DFT results

When the reaction NH3(g) → NH2* + H* (dissociative adsorption) at two neighbouring top atoms (bare C and bare C) on otherwise H-covered 4H-SiC(000-1) (0.98 nm² cell) is calculated with r2SCAN+rVV10 (remark: not checked against measurements), the E_ads before reaction (negative = bound) is -0.98 eV and the reaction energy with the separated reactants as the zero of energy, to the product is -2.89 eV.
When the reaction HfCl4 → HfCl3* + Cl* (dissociative adsorption) on bare α-Al₂O₃ surface with (0001) orientation (slab model with a 1.37 nm² lateral cell) is calculated with r2SCAN+rVV10 (remark: not checked against measurements), the E_ads before reaction (negative = bound) is -4.37 eV, the reaction energy with the separated reactants as the zero of energy, to the product is -4.13 eV and the energy of the product at the best site found, relative to the separated reactants is -4.51 eV.
When the etch step (*Si)SiF3 + HCl(g) → *SiH + SiClF3(g) (HCl breaking the last Si-Si back bond) on Si(111), with one H on each top Si atom (1.15 nm² cell) is calculated with HSE06-D3(BJ)//r2SCAN+rVV10 with a CCSD(T) cluster correction (remark: not checked against measurements), the adsorption energy E_ads before reaction (negative = exothermic) is -0.19 eV, the relative energy of the separated products (separated reactants = 0) is -0.64 eV, the relative energy of the adsorbed product state (separated reactants = 0) is -0.86 eV and the desorption energy E_des of the volatile product is 0.22 eV.
We ran HSE06-D3(BJ)//r2SCAN+rVV10 on the ligand transfer F* + Hhfac → hfac* + HF, which hands hfac to a top Si atom (originally bonded to 3 O and 1 F) on α-cristobalite SiO2(101) with 4.9 F per nm² (1.63 nm² cell) (remark: not checked against measurements) and found that its E_ads before reaction (negative = bound) is -0.43 eV, its ΔEr from isolated reactants to desorbed products is 0.80 eV, its reaction energy with products still adsorbed, relative to the separated reactants is 0.80 eV, its desorption energy of the product molecule is 0.00 eV and its net reaction energy including product desorption, relative to the separated reactants, for the lowest-energy surface form found is 0.62 eV.
When the ligand transfer F* + SiCl4 → Cl* + SiFCl3, which hands Cl to a top Ga atom (originally bonded to 5 F) on GaF₃(011̄2) (5-fold-coordinated site) (periodic surface cell, 2.01 nm² in area) is calculated with ωB97M-V//r2SCAN+rVV10 (remark: not checked against measurements), the E_ads before reaction (negative = bound) is -0.69 eV, the ΔEr from isolated reactants to desorbed products is -0.60 eV, the reaction energy with products still adsorbed, relative to the separated reactants is -1.12 eV and the desorption energy of the product molecule is 0.52 eV.
We ran rev-vdW-DF2//r2SCAN+rVV10 on the reaction Ni(CO)4 → Ni(CO)3* + CO* (dissociative adsorption) on clean Rh(111) (slab model with a 0.99 nm² lateral cell) (remark: not checked against measurements; its electronic state is in doubt; r2SCAN+rVV10's magnetism here may be an artefact) and found that its E_ads before reaction (negative = bound) is -3.43 eV and its reaction energy with the separated reactants as the zero of energy, to the product is -3.79 eV.
We ran HSE06-D3(BJ)//r2SCAN+rVV10 with a CCSD(T) cluster correction on the etch step (*N)SiF3 + HCl(g) → *NH + SiClF3(g) (HCl breaking the last Si-N back bond; once the site has reacted with 2 HF) on OH/NH-terminated β-Si₃N₄(0001) (6.0 OH/nm², 6.0 NH/nm²) (simulation box with 1.50 nm² in-plane area) (remark: not checked against measurements; the reference surface relaxed to a lower form; the surface is metastable, as it has a lower form) and found that its adsorption energy E_ads before reaction (negative = exothermic) is -0.43 eV, its relative energy of the separated products (separated reactants = 0) is -0.15 eV, its relative energy of the adsorbed product state (separated reactants = 0) is -0.45 eV and its desorption energy E_des of the volatile product is 0.30 eV.
When the reaction MoCl5 → MoCl4* + Cl* (dissociative adsorption) on clean Al(111) (slab model with a 1.10 nm² lateral cell) is calculated with RPBE//r2SCAN+rVV10 (remark: not checked against measurements), the E_ads before reaction (negative = bound) is -2.08 eV, the reaction energy with the separated reactants as the zero of energy, to the product is -2.41 eV and the energy of the product at the best site found, relative to the separated reactants is -2.68 eV.
We ran r2SCAN+rVV10 on the reaction SiHCl3(g) → SiCl3* + H* (dissociative adsorption) at the two atoms of one dimer (bare Ge and bare Ge) on otherwise H-passivated Si(001)-2×1 surface (slab model with a 2.36 nm² lateral cell) (remark: not checked against measurements) and found that its E_ads before reaction (negative = bound) is -0.35 eV and its reaction energy with the separated reactants as the zero of energy, to the product is -2.00 eV.
When the ligand transfer F* + BCl3 → Cl* + BFCl2, which hands Cl to a top Sn atom (originally bonded to 6 F) on (001) SnF₄ (periodic surface cell, 1.65 nm² in area) is calculated with HSE06-D3(BJ)//r2SCAN+rVV10 (remark: not checked against measurements), the E_ads before reaction (negative = bound) is -0.27 eV, the ΔEr from isolated reactants to desorbed products is -0.97 eV, the reaction energy with products still adsorbed, relative to the separated reactants is -1.24 eV and the desorption energy of the product molecule is 0.27 eV.
When the etch step *HfF4 + HF(g) → *HfF4-F + H (on 1 O) (HF splitting its H-F bond) on a-HfO₂ surface, F surface density 6.7 nm⁻² (reactant-state bonds at one Hf centre: r(Hf–O) = 1.96/2.03/2.03 Å, r(Hf–F) = 2.16/2.18/2.25/2.43 Å, cell area = 1.19 nm²) is calculated with rev-vdW-DF2//r2SCAN+rVV10 (remark: not checked against measurements; one patch of a glass that a learned potential made; one site of one small amorphous model; the surface is metastable, as it has a lower form), the E_ads before reaction (negative = bound) is -0.98 eV.
When the reaction O-H* + SiMe3(NMe2) → O-SiMe3* + HNMe2 (first ligand exchange) on m-ZrO₂(1̄11) surface hydroxylated with 4.5 bridge-bonded OH per nm² (slab model with a 1.33 nm² lateral cell) is calculated with RPBE//r2SCAN+rVV10 (remark: not checked against measurements), the E_ads before reaction (negative = bound) is 0.20 eV, the reaction energy after desorption of the gaseous product, relative to the separated reactants is -0.34 eV, the energy change from separated reactants to products still adsorbed on the surface is -0.06 eV and the desorption energy E_des (gaseous product) is -0.29 eV.
We ran HSE06-D3(BJ)//r2SCAN+rVV10 on the reaction Ga(CH3)3(g) → Ga(CH3)2* + CH3* (dissociative adsorption; Ga(CH3)2 goes to the N atom and CH3 to the Ga atom) at two bonded surface atoms (bare Ga and bare N) on adsorbate-free Al₀.₂₅Ga₀.₇₅N(101̄0) (slab model with a 1.29 nm² lateral cell) (remark: not checked against measurements; one random arrangement of the alloy) and found that its E_ads before reaction (negative = bound) is -1.93 eV and its reaction energy with the separated reactants as the zero of energy, to the product is -2.75 eV.
We ran RPBE//r2SCAN+rVV10 on the ligand transfer F* + BCl3 → Cl* + BFCl2, which hands Cl to a top Al atom (originally bonded to 5 F) on α-AlF3(01-12) at its fivefold site (1.92 nm² cell) (remark: not checked against measurements) and found that its E_ads before reaction (negative = bound) is 0.17 eV and its reaction energy with products still adsorbed, relative to the separated reactants is 0.63 eV.
When the reaction GaCl3(g) + H* → GaCl2* + HCl(g) (exchange with a surface group; the molecule's Cl atom bonds to the surface group's H atom, and the rest of the molecule stays on the surface) at a surface Ga atom on H-terminated GaN(0001) (H adatoms at 0.75 per surface atom, 1.05 nm² cell) is calculated with HSE06-D3(BJ)//r2SCAN+rVV10 (remark: not checked against measurements), the E_ads before reaction (negative = bound) is -1.83 eV, the reaction energy after desorption of the gaseous product, relative to the separated reactants is -1.17 eV, the energy change from separated reactants to products still adsorbed on the surface is -1.43 eV and the desorption energy E_des (gaseous product) is 0.26 eV.
When the etch step CH3Cl(g) → CH3 (on 1 Si) + Cl (on 1 Si) (CH3Cl breaking its C-Cl bond) on pristine Si–Co–Si-terminated (111) surface of CoSi₂ (periodic surface cell, 1.10 nm² in area) is calculated with r2SCAN+rVV10 (remark: not checked against measurements), the E_ads before reaction (negative = bound) is -0.32 eV and the reaction energy with the separated reactants as the zero of energy is -2.15 eV.